Computed values

the IrGe/AlN(0001) interface was studied in r2SCAN with HSE06 band edges (remark: this method failed its lab check), where its n-type barrier height equals 2.92 eV and its p-type barrier height equals 2.69 eV.
LaSn3 on Si(001) was studied in r2SCAN with HSE06 band edges (remark: this method failed its lab check), where its n-type barrier height equals 0.24 eV and its p-type barrier height equals 0.88 eV.
ZrSe$_{2}$(0001) with a W$_{5}$Si$_{3}$(110) overlayer was studied in r2SCAN+rVV10 with HSE06 band edges (remark: this method failed a lab check: a barrier's change between two metals on one substrate), where its n-type barrier height equals 0.15 eV and its p-type barrier height equals 0.69 eV.
an a-B$_{0.9}$Ti$_{0.1}$O$_{1.55}$/GaN stack was studied in r2SCAN with hybrid band edges (remark: a learned potential made the glass; this method failed a lab check: barrier for electrons), where its barrier height for electrons going from GaN to B$_{0.9}$Ti$_{0.1}$O$_{1.55}$ equals 2.946 eV.
Within r2SCAN+rVV10 with HSE06 band edges, CuFeO$_{2}$(01$\bar{1}$2) with a ZrTe$_{3}$(001) overlayer (remark: this method failed a lab check: a barrier's change between two metals on one substrate) is found to have an n-type barrier height of 0.97 eV and a p-type barrier height of 0.75 eV.
P63/mmc Ti(10-11) on R-3m MgB9N(0001) was studied in r2SCAN+rVV10 with HSE06 band edges (remark: this method failed a lab check: a barrier's change between two metals on one substrate), where its n-type barrier height equals 0.84 eV and its p-type barrier height equals 1.52 eV.
Within r2SCAN with HSE06 band edges, the Gd/AlGaN$_{2}$(10$\bar{1}$0) interface (remark: this method failed its lab check; 4f levels left out) is found to have an n-type barrier height of 0.75 eV and a p-type barrier height of 3.43 eV.
Within r2SCAN+rVV10 with HSE06 band edges, monolayer MoS2 on Os(10-10) (remark: this method failed a lab check: a barrier's change between two contacts, against spectra) is found to have an n-type barrier height of 0.823 eV and a p-type barrier height of 1.254 eV.
an a-Ca$_{0.7}$Ti$_{0.3}$O$_{1.3}$/GaN stack was studied in r2SCAN with hybrid band edges (remark: a learned potential made the glass; this method failed a lab check: barrier for electrons), where its barrier height for electrons going from GaN to Ca$_{0.7}$Ti$_{0.3}$O$_{1.3}$ equals 1.61 eV.
P-62m TaN(11-20) on P42/mnm TiO2(100) was studied in r2SCAN+rVV10 with HSE06 band edges (remark: this method failed a lab check: a barrier's change between two metals on one substrate), where its n-type barrier height equals 0.55 eV and its p-type barrier height equals 2.83 eV.
Within r2SCAN with HSE06 band edges, the ScRh$_{3}$/SiGe(100) interface (remark: this method failed its lab check) is found to have an n-type barrier height of 0.76 eV and a p-type barrier height of 0.27 eV.
the NbRh/Si(111) interface was studied in r2SCAN with HSE06 band edges (remark: this method failed its lab check), where its n-type barrier height equals 0.52 eV and its p-type barrier height equals 0.60 eV.
Li on BP(110) was studied in r2SCAN with HSE06 band edges (remark: this method failed a lab check: a barrier's change between two contacts on one III–V crystal; this method failed a lab check: a barrier's change between two nitrides or other such compounds on Si or Ge), where its n-type barrier height equals 1.15 eV and its p-type barrier height equals 0.79 eV.
P6/mmm YSi2(10-10) on P-3m1 La2O2Se(01-11) was studied in r2SCAN+rVV10 with HSE06 band edges (remark: this method failed a lab check: a barrier's change between two metals on one substrate), where its n-type barrier height equals 1.16 eV and its p-type barrier height equals 2.10 eV.
Within r2SCAN+rVV10 with HSE06 band edges, P63/mcm Zr5Si3(10-10) on Fm-3m NaBr(100) (remark: this method failed a lab check: a barrier's change between two metals on one substrate) is found to have an n-type barrier height of 0.07 eV and a p-type barrier height of 5.27 eV.
the MnNi$_{3}$/4H-SiC(000$\bar{1}$) interface was studied in r2SCAN with HSE06 band edges (remark: this method failed its lab check), where its n-type barrier height equals 0.49 eV and its p-type barrier height equals 2.64 eV.